Computed values

| Formula | Space group | Theory | Remark | Result |
|---|---|---|---|---|
| Mg2Pb3S3Se2 | R-3m | SOGGA | - | hole mass (harmonic mean over directions) 0.221 m_e |
| CaB2Te4 | Cccm | HSE06 | doubtful | hole mass (harmonic mean over directions) 0.406 m_e |
| lead scandium tantalate | P4/mmm | HLE17 | doubtful | hole mass (harmonic mean over directions) 0.647 m_e |
| Sr3La3P3TeSe2 | Cm | r2SCAN | - | hole mass (harmonic mean over directions) 0.730 m_e; highest zone-centre vibration of the computed cell 256.9 cm⁻¹; energy of mixing from SrLaPSe and SrLaPTe in the R3m structure 8.767 meV/atom |
| Cd4PbS3Se2 | Imm2 | LDA | - | hole mass (harmonic mean over directions) 2.148 m_e |
| La2Al2SeS3 | Pm | PBEsol | - | hole mass (harmonic mean over directions) 0.716 m_e; shear modulus (Hill average) 44.75 GPa; Young's modulus (Hill average) 110.1 GPa; highest zone-centre vibration of the computed cell 373.6 cm⁻¹; Poisson's ratio (Hill average) 0.230; longitudinal speed of sound in a polycrystal 5.083 km/s |
| CsLi2SeCl | I4mm | LDA | doubtful | hole mass (harmonic mean over directions) 1.425 m_e |
| Ca2Bi2O7 | C2/m | LDA | doubtful | hole mass (harmonic mean over directions) 2.422 m_e |